fcc Rh(111)/Cl/fcc Rh(111) junction with 7.1 Cl atoms per nm², layers from bottom to top, close-packed rows in parallel, the two leads related by a twin by r²SCAN (remark: an idealized interface) -> mean Bader partial charge of Cl in the interlayer -0.41 e, minimum Cl–Rh separation 2.32 Å
the bcc Mo(001) / 6.7 Cl atoms per nm² / bcc Mo(001) junction, listed from the bottom up, close-packed rows parallel by r²SCAN (remark: an idealized interface; a lower electronic state may exist) -> mean Bader partial charge of Cl in the interlayer -0.73 e, minimum Cl–Mo separation 2.39 Å
the Ir2Si-terminated MnP-type IrSi(101) / 7.3 Cl atoms per nm² / Ir2Si-terminated MnP-type IrSi(101) junction, listed from the bottom up, close-packed rows parallel, the two leads twinned by r²SCAN (remark: an idealized interface) -> mean Bader partial charge of Cl in the interlayer -0.46 e, minimum Cl–Si separation 3.51 Å, minimum Cl–Ir separation 2.37 Å
the fcc Cu(111) / 6.8 Cl atoms per nm² / hcp Ru(0001) junction, listed from the bottom up, matched at 13:12 surface cells, strained by up to 1.4%, each crystal's close-packed rows turned from the last one's by 16° by r²SCAN (remark: an idealized interface) -> mean Bader partial charge of Cl in the interlayer -0.60 e, minimum Cl–Cu separation 2.24 Å
D513 Ni2Al3(11-20) / 7.4 Cl atoms per nm² / D513 Ni2Al3(11-20) junction, written bottom/top, parallel close-packed rows by r²SCAN (remark: an idealized interface; a lower structure may exist) -> mean Bader partial charge of Cl in the interlayer -0.95 e, minimum Cl–Al separation 2.25 Å, minimum Cl–Ni separation 3.08 Å